In experiments on AgGaTe2 (chalcopyrite, I-42d), the band gap is 1.32 eV (300 K). rMS-RPBEl gives AgGaTe2 (R3m) a calculated bandgap energy of 0.00 eV. r2SCAN predicts that Tl2ScKI6 (R3) has a cell parameter a of 8.522 Å and a length of lattice vector c of 21.42 Å. PET-OMat-S (machine-learned potential) gives the (101) surface of La4Sc (I4/mmm) (3.6 Å film) a surface formation energy of 0.87 J/m^2. r²SCAN-L gives the (11-20) surface of LiCaGaF6 (P312) (10.2 Å film) a calculated bandgap energy of 5.65 eV. PBEsol gives a neutral vacancy on the iron sublattice (V_Fe) (site 4 of 4) in Ni3Fe5B4 (Amm2) (36-atom host supercell) a mean density of states in a window of roughly ±0.4 eV centred on EF of 0.783 states/eV per atom, a spin polarization near EF of -26.32 %, a total spin moment per cell of 25.61 Bohr magnetons and a max. atomic spin moment ms of 1.933 Bohr magnetons. LDA gives a neutral O interstitial in PoS (P1) (24-atom cell, S-rich) (remark: doubtful: it includes the strain energy of another functional's geometry) an E_form of -0.97 eV. In experiments on bulk InS (β, orthorhombic), the smallest direct gap is 2.58 eV. r²SCAN+D3(BJ)-ATM+SOC gives a 2D sheet of indium(II) sulfide (R-3m) (thickness 1 layer) a calculated direct band gap of 2.280 eV. r2SCAN predicts that Na2RbAsCl6 (R-3) has an E_f of -1.59 eV atom⁻¹. HSE06 gives the (001) surface of Ba2Cu4Zn5 (C2/m) (18.7 Å film) a calculated bandgap energy of 0.00 eV. PBEsol predicts that a neutral molybdenum antisite on the tungsten site (Mo_W) (14-fold site) in MoW2Ta (P4mm) (32-atom host supercell) has a mean density of states in a window of roughly ±0.4 eV centred on EF of 0.443 states/eV per atom. SevenNet-0+D3(BJ) (machine-learned potential) predicts that Mo2VTaO11 (R3m) has an average volume per atom of 15.0 Å^3/atom. LDA gives a film, in (100) orientation, of AlSc2N3 (thickness ≈ 11 Å, indexed as {211} in the underlying cubic cell, Y substituted for the outermost Sc) a work function of 3.46 eV. r2SCAN gives sulfur substituting for bromine (S_Br) in InBa3Se4Br (Fmmm) (on 1 of 4 sublattice sites) a cell parameter a of 12.35 Å, a b-axis lattice constant of 12.31 Å, a length of lattice vector c of 15.11 Å, a mean distance between the dopant and its 4 nearest neighbours of 3.192 Å and a relative change in volume per atom of -0.346 %. LDA gives Bi4S5Se (C2/m) (remark: doubtful: it includes the strain energy of another functional's geometry) an E_f of -0.34 eV atom⁻¹. HSE06 predicts that lead substituting for scandium (Pb_Sc) in AuScCaTe3 (P2_1/m) (on 1 of 4 sublattice sites) has a calculated width of the largest electronic gap close to EF of 0.676 eV and a calculated energy gap between occupied and unoccupied states of 0.000 eV. r2SCAN predicts that nickel substituting for platinum (Ni_Pt) in PdPt2 (I4/mmm) (on 1 of 18 sublattice sites) (remark: doubtful: the run may have ended in a false, metastable or unconverged electronic or spin state) has a mean density of states in a window of roughly ±0.4 eV centred on EF of 1.524 states/eV per atom, a total spin moment per cell of 0.032 Bohr magnetons and a max. atomic spin moment ms of 0.006 Bohr magnetons.